Calculated properties

formula & case & method & remark & result \\
\hline
a-Si₃N₄ surface at coverages of 4.3 nm⁻² for F and 4.3 nm⁻² for NH & reaction Ru(dmbd)(CO)3 → RuC9H10O3* (in which the surface's Si-N bond parts; Ru(dmbd)(CO)3 = tricarbonyl(2,3-dimethylbutadiene)ruthenium), 1.16 nm² cell & r2SCAN+rVV10 & one patch of a glass that a learned potential made; the slab has a lower form & O-Si distance at the transition state (a bond that the reaction forms) 1.93 Å; C-N distance at the transition state (a bond that the reaction forms) 1.75 Å; Si-N distance at the transition state (a bond that the reaction breaks) 1.86 Å; lower bound on the transition state's imaginary frequency 278 cm-1 \\
silicon (100)-(2×1) surface in which every dimer carries one NH₂ group and one hydrogen atom (NH₂ always on the same side of the row) & reaction MoOCl4 → MoCl4* + O*, 1.18 nm² cell & r2SCAN+rVV10 & - & O-Si distance at the transition state (a bond that the reaction forms, shorter of two) 1.85 Å; O-Si distance at the transition state (a bond that the reaction forms, longer of two) 2.96 Å; Si-Si distance at the transition state (a bond that the reaction breaks) 2.83 Å; lower bound on the transition state's imaginary frequency 77 cm-1; zero-point correction to the transition-state energy (relative to the separated reactants) -0.02 eV \\